Simulation summary

lead(II) sulfide in P6<sub>3</sub>/mmc was studied in rev-vdW-DF2, where its net magnetic moment μ equals 0.00 Bohr magnetons per atom.
WSc<sub>6</sub>O<sub>12</sub> in R-3 was studied in HSE, where its computed minimum vertical gap between the valence and conduction bands equals 4.83 eV.
alpha-manganese(II) telluride in P6<sub>3</sub>/mmc (elements: metals) was studied in r²SCAN (remark: another defect is cheaper), where its lowest formation energy of an A<sub>B</sub> + B<sub>A</sub> antisite defect pair equals 6.51 eV.
Within r²SCAN, PdPbTe<sub>2</sub>F<sub>2</sub> in R-3m is found to have a D<sub>calc</sub> of 7.16 g/cm3, an E<sub>hull</sub> (compound itself excluded from the hull) of 104 meV per atom and a cohesive energy of 3.53 eV/atom.